Relaxed structures from a DFT study of these cases:
- the reaction Zn(OH)* + F* + H2O(g) → Zn(OH)2* + HF(g) at a top Zn atom (originally bonded to 5 F) on ZnF2(110)
- the reaction Zn(OH)2* → Zn vacancy + Zn(OH)2(g) at a top Zn atom (originally bonded to 5 F) on ZnF2(110)
- the reaction Zn* + 2 F* → Zn vacancy + ZnF2(g) at a top Zn atom (originally bonded to 5 F) on ZnF2(110)
- the reaction Zn* + 2 F* + 2 H2O(g) → Zn vacancy + Zn(OH)2(g) + 2 HF(g) at a top Zn atom (originally bonded to 5 F) on ZnF2(110)
- the vacancy left by removing a top Zn atom (originally bonded to 5 F) and 2 F on ZnF2(110)
- the etch reaction ZnF2(s) + 2 H2O(g) → Zn(OH)2(g) + 2 HF(g) of bulk ZnF2 (P42/mnm)
- a top Zn atom (originally bonded to 5 F) carrying 1 OH (the surface has 1 F fewer) on ZnF2(110)
- a top Zn atom (originally bonded to 5 F) carrying 2 OH (the surface has 2 F fewer) on ZnF2(110)

They can include metastable forms and reference structures, such as a clean host or a free molecule. Learned potentials proposed many of the starting structures, and made any amorphous part.

A slab (F94H2O2Zn48), relaxed in r2SCAN+rVV10 with the first 40 atoms held:
146
Lattice="13.2354 0 0 6.6177 12.4841 0 0 0 30" pbc="T T F"
F 0.038 0 6
F 6.654 0 6
F 6.655 3.121 6
F 13.273 3.121 6
F 6.655 6.242 6
F 13.272 6.242 6
F 6.656 9.364 6
F 13.272 9.363 6
F 4.474 1.561 6.997
F 11.092 1.561 6.997
F 4.474 4.682 6.997
F 11.091 4.682 6.997
F 4.474 7.803 6.997
F 11.091 7.803 6.997
F 11.091 10.924 6.997
F 17.709 10.924 6.997
Zn 6.56 1.561 7.133
Zn 13.178 1.561 7.133
Zn 6.56 4.682 7.133
Zn 13.178 4.682 7.133
Zn 6.56 7.803 7.133
Zn 13.178 7.803 7.133
Zn 6.56 10.924 7.133
Zn 13.178 10.924 7.133
F 2.024 1.561 7.246
F 8.642 1.561 7.245
F 8.642 4.682 7.246
F 15.259 4.682 7.246
F 8.642 7.803 7.246
F 15.259 7.803 7.245
F 8.642 10.924 7.246
F 15.259 10.924 7.246
Zn 3.267 0 7.312
Zn 9.885 0 7.311
Zn 3.267 3.121 7.311
Zn 9.884 3.121 7.311
Zn 9.884 6.242 7.312
Zn 16.502 6.242 7.311
Zn 9.884 9.363 7.312
Zn 16.502 9.363 7.311
F 6.466 0.001 8.561
F 13.084 0.001 8.562
F 6.467 3.123 8.561
F 13.075 3.124 8.557
F 6.466 6.242 8.556
F 13.079 6.241 8.555
F 6.468 9.362 8.557
F 13.084 9.364 8.56
F 10.019 0.01 9.265
F 3.395 3.118 9.264
F 10.009 3.132 9.271
F 3.398 6.243 9.264
F 10.01 6.242 9.275
F 10.017 9.353 9.271
F 16.638 9.368 9.263
F 10.013 12.474 9.265
F 14.551 4.675 10.446
F 14.561 7.801 10.439
F 7.938 10.928 10.443
F 14.561 10.933 10.434
F 1.316 1.565 10.456
F 7.941 1.569 10.465
F 7.931 4.676 10.475
Zn 6.608 6.242 10.547
Zn 13.234 6.246 10.547
F 7.943 7.793 10.457
Zn -0.001 -0.001 10.569
Zn 6.617 0 10.562
Zn 3.302 1.554 10.555
Zn 9.926 1.57 10.567
Zn 6.6 3.116 10.562
Zn 13.22 3.121 10.552
Zn 3.301 4.68 10.557
Zn 9.914 4.689 10.581
Zn 9.936 7.796 10.585
Zn 16.546 7.807 10.556
Zn 6.626 9.364 10.552
Zn 13.245 9.368 10.562
Zn 9.926 10.913 10.566
Zn 16.548 10.931 10.556
F 5.287 1.547 10.652
F 11.914 1.555 10.662
F 5.286 4.684 10.658
F 11.909 4.692 10.681
F 5.296 7.814 10.661
F 11.921 7.811 10.67
F 11.912 10.916 10.682
F 18.534 10.922 10.675
F 16.46 6.245 11.849
F 9.84 0.001 11.855
F 3.227 3.118 11.851
F 9.911 3.125 11.873
F 9.859 6.241 11.895
F 9.79 9.36 11.869
F 16.456 9.369 11.85
F 9.838 12.481 11.852
F 13.399 6.227 12.545
F 6.705 6.264 12.544
F 0.138 0.001 12.575
F 6.672 3.092 12.559
F 13.333 3.122 12.558
F 6.781 9.369 12.555
F 13.443 9.384 12.557
F 13.375 12.482 12.562
F 11.29 7.821 13.707
Zn 9.969 0.008 13.808
Zn 3.344 3.116 13.804
Zn 9.983 3.153 13.836
Zn 3.348 6.249 13.801
Zn 9.957 9.33 13.828
Zn 16.588 9.371 13.802
Zn 9.971 12.474 13.804
F 11.221 1.543 13.916
F 4.58 1.552 13.916
F 4.58 4.686 13.916
F 8.648 4.66 13.892
Zn 13.281 4.688 13.919
Zn 9.971 6.244 13.872
F 4.598 7.81 13.88
Zn 6.696 7.799 13.917
F 11.201 10.897 13.885
F 17.839 10.922 13.892
Zn 6.674 1.565 13.992
Zn 13.287 1.558 14.012
Zn 6.643 4.68 13.989
Zn 13.299 7.809 13.98
Zn 6.68 10.925 14.007
Zn 13.289 10.921 13.985
F 2.129 1.56 14.096
F 8.765 1.584 14.101
F 15.367 4.682 14.072
F 15.381 7.809 14.117
F 8.752 10.944 14.124
F 15.386 10.934 14.129
O 11.142 4.698 14.315
O 8.829 7.788 14.395
F 6.592 -0.001 15.122
F 6.581 3.121 15.14
F 13.25 3.144 15.131
F 13.248 6.237 15.124
F 6.596 6.262 15.124
F 6.612 9.338 15.124
F 13.202 9.364 15.13
F 19.829 12.481 15.153
H 11.372 4.688 15.256
H 8.607 7.803 15.336

A slab (F94H2O2Zn48), relaxed in r2SCAN+rVV10 with the first 40 atoms held:
146
Lattice="13.2354 0 0 6.6177 12.4841 0 0 0 30" pbc="T T F"
F 0.038 0 6
F 6.654 0 6
F 6.655 3.121 6
F 13.273 3.121 6
F 6.655 6.242 6
F 13.272 6.242 6
F 6.656 9.364 6
F 13.272 9.363 6
F 4.474 1.561 6.997
F 11.092 1.561 6.997
F 4.474 4.682 6.997
F 11.091 4.682 6.997
F 4.474 7.803 6.997
F 11.091 7.803 6.997
F 11.091 10.924 6.997
F 17.709 10.924 6.997
Zn 6.56 1.561 7.133
Zn 13.178 1.561 7.133
Zn 6.56 4.682 7.133
Zn 13.178 4.682 7.133
Zn 6.56 7.803 7.133
Zn 13.178 7.803 7.133
Zn 6.56 10.924 7.133
Zn 13.178 10.924 7.133
F 2.024 1.561 7.246
F 8.642 1.561 7.245
F 8.642 4.682 7.246
F 15.259 4.682 7.246
F 8.642 7.803 7.246
F 15.259 7.803 7.245
F 8.642 10.924 7.246
F 15.259 10.924 7.246
Zn 3.267 0 7.312
Zn 9.885 0 7.311
Zn 3.267 3.121 7.311
Zn 9.884 3.121 7.311
Zn 9.884 6.242 7.312
Zn 16.502 6.242 7.311
Zn 9.884 9.363 7.312
Zn 16.502 9.363 7.311
F 13.113 6.245 8.54
F 6.462 0.006 8.562
F 6.466 3.128 8.568
F 13.101 3.112 8.555
F 6.458 6.243 8.563
F 6.465 9.356 8.564
F 13.101 9.373 8.557
F 19.7 12.478 8.562
F 9.999 0.011 9.265
F 3.388 3.115 9.265
F 9.977 3.149 9.278
F 3.392 6.243 9.266
F 9.966 6.246 9.255
F 9.982 9.338 9.282
F 16.627 9.368 9.265
F 9.997 12.471 9.268
F 1.303 1.56 10.477
F 7.92 1.566 10.475
F 7.919 4.689 10.505
F 14.558 4.674 10.473
Zn 13.268 6.241 10.516
F 7.92 7.791 10.503
F 14.56 7.804 10.474
F 7.921 10.925 10.465
F 14.543 10.933 10.46
Zn 6.595 0.002 10.565
Zn 13.214 -0.001 10.568
Zn 3.292 1.548 10.557
Zn 9.909 1.579 10.558
Zn 6.6 3.12 10.573
Zn 13.216 3.114 10.562
Zn 3.304 4.675 10.558
Zn 9.906 4.711 10.606
F 11.929 4.676 10.577
Zn 6.595 6.24 10.559
Zn 9.912 7.778 10.606
F 11.935 7.816 10.597
Zn 16.544 7.809 10.559
Zn 6.608 9.366 10.56
Zn 13.228 9.373 10.563
Zn 9.909 10.902 10.569
Zn 16.53 10.936 10.557
F 5.277 1.56 10.662
F 11.895 1.556 10.651
F 5.282 4.685 10.677
F 5.287 7.805 10.685
F 11.894 10.921 10.665
F 18.516 10.921 10.666
F 3.213 3.113 11.849
F 16.437 6.242 11.848
F 16.443 9.374 11.847
F 9.826 0.011 11.853
F 9.859 3.116 11.879
O 10.129 6.242 11.924
F 9.801 9.364 11.893
F 9.825 12.474 11.854
H 11.098 6.255 12.021
F 13.146 6.221 12.53
F 0.085 0.005 12.575
F 6.705 0 12.57
F 6.681 3.118 12.58
F 13.272 3.136 12.574
F 6.754 6.245 12.573
F 6.726 9.373 12.57
F 13.342 9.371 12.569
Zn 9.914 0.01 13.808
Zn 3.283 3.117 13.803
Zn 9.925 3.132 13.836
Zn 16.512 6.244 13.803
Zn 16.53 9.374 13.8
Zn 9.921 12.477 13.809
F 4.53 1.559 13.906
F 11.156 1.562 13.934
F 4.519 4.688 13.919
Zn 9.768 6.273 13.858
F 4.533 7.802 13.881
Zn 6.611 7.811 13.938
F 11.203 7.822 13.906
Zn 9.895 9.341 13.858
F 11.147 10.905 13.925
F 17.778 10.928 13.895
Zn 6.615 1.565 14.003
Zn 13.234 1.557 14.001
Zn 6.586 4.674 14.022
Zn 13.194 4.678 14.017
F 15.297 4.679 14.044
Zn 13.224 7.827 14.011
Zn 6.618 10.929 14.016
Zn 13.232 10.93 13.997
F 2.078 1.558 14.091
F 8.699 1.569 14.109
F 8.642 4.633 14.109
F 11.106 4.71 14.079
F 15.313 7.812 14.061
F 15.326 10.936 14.103
F 8.69 10.951 14.126
O 8.704 7.833 14.421
F 6.533 0.005 15.136
F 13.182 3.113 15.145
F 6.513 6.26 15.136
F 13.263 6.252 15.123
F 6.502 9.354 15.143
F 13.151 0.003 15.15
F 6.496 3.114 15.155
F 13.201 9.386 15.154
H 8.51 7.849 15.368

A slab (F94H2O2Zn48), relaxed in r2SCAN+rVV10 with the first 40 atoms held:
146
Lattice="13.2354 0 0 6.6177 12.4841 0 0 0 30" pbc="T T F"
F 0.038 0 6
F 6.654 0 6
F 6.655 3.121 6
F 13.273 3.121 6
F 6.655 6.242 6
F 13.272 6.242 6
F 6.656 9.364 6
F 13.272 9.363 6
F 4.474 1.561 6.997
F 11.092 1.561 6.997
F 4.474 4.682 6.997
F 11.091 4.682 6.997
F 4.474 7.803 6.997
F 11.091 7.803 6.997
F 11.091 10.924 6.997
F 17.709 10.924 6.997
Zn 6.56 1.561 7.133
Zn 13.178 1.561 7.133
Zn 6.56 4.682 7.133
Zn 13.178 4.682 7.133
Zn 6.56 7.803 7.133
Zn 13.178 7.803 7.133
Zn 6.56 10.924 7.133
Zn 13.178 10.924 7.133
F 2.024 1.561 7.246
F 8.642 1.561 7.245
F 8.642 4.682 7.246
F 15.259 4.682 7.246
F 8.642 7.803 7.246
F 15.259 7.803 7.245
F 8.642 10.924 7.246
F 15.259 10.924 7.246
Zn 3.267 0 7.312
Zn 9.885 0 7.311
Zn 3.267 3.121 7.311
Zn 9.884 3.121 7.311
Zn 9.884 6.242 7.312
Zn 16.502 6.242 7.311
Zn 9.884 9.363 7.312
Zn 16.502 9.363 7.311
F 6.461 0 8.561
F 6.469 3.123 8.562
F 13.079 3.122 8.561
F 6.464 6.245 8.556
F 13.074 6.245 8.556
F 6.465 9.361 8.556
F 13.075 9.361 8.556
F 19.704 12.483 8.561
F 10.021 0.01 9.262
F 3.404 3.112 9.262
F 10.017 3.137 9.268
F 3.405 6.242 9.262
F 10.017 6.245 9.274
F 10.016 9.361 9.274
F 16.639 9.364 9.262
F 10.018 12.469 9.268
F 1.322 1.559 10.447
F 7.939 1.563 10.447
F 14.556 4.677 10.431
F 14.556 7.803 10.441
F 14.556 10.93 10.431
F 7.945 4.687 10.452
Zn 6.611 6.238 10.548
Zn 13.236 6.239 10.549
F 7.938 7.803 10.459
Zn 6.613 9.368 10.548
Zn 13.237 9.368 10.549
F 7.945 10.92 10.452
Zn 0.001 0.001 10.565
Zn 6.615 0.002 10.566
Zn 3.309 1.548 10.555
Zn 9.927 1.573 10.555
Zn 6.62 3.121 10.566
Zn 13.234 3.12 10.566
Zn 3.307 4.673 10.552
Zn 9.927 4.697 10.585
Zn 9.927 7.803 10.565
Zn 16.544 7.803 10.558
Zn 9.927 10.909 10.585
Zn 16.543 10.933 10.553
F 5.296 1.559 10.676
F 11.914 1.563 10.675
F 5.294 4.675 10.662
F 11.911 4.685 10.677
F 5.295 7.803 10.675
F 11.917 7.803 10.69
F 11.911 10.921 10.677
F 18.53 10.931 10.662
F 9.835 0.01 11.846
F 3.216 3.112 11.846
F 16.449 6.234 11.84
F 16.448 9.373 11.84
F 9.84 3.129 11.859
F 9.855 6.271 11.899
F 9.855 9.335 11.899
F 9.84 12.477 11.859
F 6.749 6.219 12.543
F 13.392 6.225 12.545
F 6.752 9.388 12.543
F 13.395 9.381 12.545
F 0.146 0.004 12.566
F 6.763 3.12 12.566
F 13.38 3.124 12.567
F 13.379 12.481 12.568
Zn 9.974 0.016 13.798
Zn 3.35 3.106 13.798
Zn 9.974 3.142 13.813
Zn 3.361 6.229 13.793
F 4.592 7.804 13.824
Zn 16.593 9.377 13.793
Zn 9.979 12.465 13.813
F 4.598 1.551 13.89
F 11.215 1.573 13.892
F 4.596 4.666 13.871
F 11.215 4.692 13.919
Zn 9.963 6.3 13.864
Zn 6.649 7.803 13.898
Zn 13.333 7.804 13.9
Zn 9.961 9.306 13.864
F 11.216 10.911 13.918
F 17.833 10.937 13.869
Zn 6.679 1.562 13.992
Zn 13.297 1.56 13.991
Zn 6.677 4.684 14.005
Zn 13.292 4.684 14.009
Zn 6.679 10.922 14.005
Zn 13.294 10.923 14.009
F 2.146 1.546 14.114
F 8.763 1.574 14.112
F 8.757 4.688 14.125
F 15.384 4.669 14.099
F 15.398 7.803 14.071
F 8.757 10.921 14.124
F 15.386 10.94 14.102
O 11.269 7.803 14.217
O 8.676 7.803 14.327
F 6.598 0.005 15.137
F 13.208 0.002 15.135
F 6.595 3.12 15.136
F 13.224 3.117 15.136
F 6.517 6.256 15.12
F 13.317 6.258 15.131
F 13.319 9.35 15.131
F 6.52 9.351 15.121
H 11.457 7.802 15.168
H 8.495 7.803 15.278

A slab (F94H2O2Zn48), relaxed in r2SCAN+rVV10 with the first 40 atoms held:
146
Lattice="13.2354 0 0 6.6177 12.4841 0 0 0 30" pbc="T T F"
F 0.038 0 6
F 6.654 0 6
F 6.655 3.121 6
F 13.273 3.121 6
F 6.655 6.242 6
F 13.272 6.242 6
F 6.656 9.364 6
F 13.272 9.363 6
F 4.474 1.561 6.997
F 11.092 1.561 6.997
F 4.474 4.682 6.997
F 11.091 4.682 6.997
F 4.474 7.803 6.997
F 11.091 7.803 6.997
F 11.091 10.924 6.997
F 17.709 10.924 6.997
Zn 6.56 1.561 7.133
Zn 13.178 1.561 7.133
Zn 6.56 4.682 7.133
Zn 13.178 4.682 7.133
Zn 6.56 7.803 7.133
Zn 13.178 7.803 7.133
Zn 6.56 10.924 7.133
Zn 13.178 10.924 7.133
F 2.024 1.561 7.246
F 8.642 1.561 7.245
F 8.642 4.682 7.246
F 15.259 4.682 7.246
F 8.642 7.803 7.246
F 15.259 7.803 7.245
F 8.642 10.924 7.246
F 15.259 10.924 7.246
Zn 3.267 0 7.312
Zn 9.885 0 7.311
Zn 3.267 3.121 7.311
Zn 9.884 3.121 7.311
Zn 9.884 6.242 7.312
Zn 16.502 6.242 7.311
Zn 9.884 9.363 7.312
Zn 16.502 9.363 7.311
F 13.092 6.246 8.545
F 13.051 0.005 8.558
F 6.456 3.124 8.557
F 13.091 3.117 8.553
F 6.446 6.242 8.555
F 6.458 9.363 8.563
F 13.084 9.364 8.558
F 13.055 12.479 8.558
F 3.43 0.012 9.261
F 3.416 3.125 9.267
F 10.032 3.138 9.269
F 3.422 6.243 9.266
F 10.028 6.238 9.283
F 10.04 9.341 9.263
F 16.648 9.362 9.267
F 16.663 12.476 9.263
F 1.329 1.545 10.406
F 7.921 1.534 10.392
F 7.944 4.696 10.434
F 14.578 4.687 10.429
F 7.943 7.794 10.429
F 14.573 7.803 10.426
F 7.923 10.949 10.399
F 14.56 10.932 10.422
Zn 9.915 1.556 10.535
Zn 6.645 3.122 10.549
Zn 13.257 3.114 10.545
Zn 13.254 6.244 10.528
Zn 9.917 10.932 10.521
Zn 13.216 0.005 10.557
Zn 3.313 1.57 10.563
Zn 3.329 4.685 10.557
Zn 9.947 4.687 10.624
F 11.946 4.679 10.63
Zn 6.63 6.246 10.55
Zn 9.938 7.784 10.612
Zn 16.56 7.801 10.558
Zn 6.643 9.363 10.567
Zn 13.247 9.367 10.55
Zn 16.546 10.914 10.563
Zn 13.218 12.479 10.56
F 5.299 1.577 10.7
F 11.908 1.578 10.703
F 5.313 4.682 10.698
F 5.309 7.807 10.696
F 11.936 7.8 10.676
F 11.909 10.913 10.697
F 18.533 10.908 10.706
F 3.214 0.013 11.849
F 9.652 3.067 11.822
F 9.694 9.415 11.799
F 16.442 12.472 11.844
F 3.215 3.135 11.864
F 9.825 6.237 11.915
F 16.474 6.243 11.864
F 16.443 9.347 11.868
F 13.553 3.06 12.533
F 13.497 6.253 12.543
F 13.492 9.401 12.546
F 6.759 0.005 12.567
F 6.814 3.14 12.56
F 6.786 6.253 12.572
F 6.821 9.343 12.579
F 6.763 12.48 12.561
F 11.316 4.452 13.26
F 11.238 8.002 13.42
Zn 9.879 9.398 13.747
Zn 3.381 0.033 13.797
F 11.199 1.564 13.847
Zn 9.914 3.118 13.777
Zn 3.311 3.154 13.814
Zn 3.394 6.242 13.81
Zn 16.544 9.327 13.819
Zn 16.606 12.459 13.792
F 4.606 1.611 13.897
F 4.601 4.667 13.925
Zn 6.793 4.699 13.919
Zn 13.235 4.657 13.863
Zn 10.388 6.204 13.887
F 4.596 7.812 13.948
Zn 13.218 7.808 13.895
F 11.198 10.93 13.859
F 17.823 10.886 13.882
Zn 6.684 1.561 13.996
Zn 13.28 1.566 13.977
Zn 6.789 7.792 14.021
Zn 6.665 10.926 13.988
Zn 13.277 10.913 13.988
F 8.752 1.494 14.123
F 8.745 10.99 14.123
F 2.15 1.577 14.168
F 15.331 4.739 14.172
F 15.326 7.742 14.174
F 8.889 7.782 14.236
F 15.372 10.901 14.157
O 9.026 4.76 14.415
O 12.354 6.213 14.872
F 13.154 0.014 15.12
F 6.731 3.16 15.108
F 13.157 3.164 15.096
F 6.642 6.212 15.133
F 13.169 9.313 15.109
F 6.649 9.361 15.133
F 13.159 12.474 15.128
H 8.779 4.768 15.349
H 12.42 6.201 15.831
